tetragonal ordered Zr₀.₆Ti₀.₄N (I4/mmm, tetragonal) was studied in r2SCAN+D3(BJ)-ATM, where its enthalpy of formation equals -1.94 eV atom⁻¹.
Within MACE-MPA-0 (machine-learned potential), monoclinic Ca₂LaYGa₄Si₃Ge (Cm, monoclinic) is found to have an enthalpy of formation of -0.57 eV atom⁻¹.
Within SCAN, Fe12CoNiPt2 (I4/mmm) (remark: doubtful: it includes the strain energy of another functional's geometry) is found to have an enthalpy of formation of -0.20 eV atom⁻¹.
trigonal MgCd₂S₂Te (P3m1, trigonal) was studied in PBEsol+D3 (remark: doubtful: it includes the strain energy of another functional's geometry), where its enthalpy of formation equals -0.75 eV atom⁻¹.